Calculated properties

Crystal, Space group, Theory, Remark, Calculated min. direct gap [eV]
SrZn₂O₃, "Immm, orthorhombic", DFT (r2SCAN), -, 2.53
Ho₃VO₆, "R3̄, rhombohedral", r2SCAN+U, 4f levels left out, 1.68